formula	case	functional	remark	defect formation energy [eV]
MgCu2-type SrAl2	V_Sr× center, Sr-rich environment, 48 atoms per supercell	r2SCAN	doubtful	1.86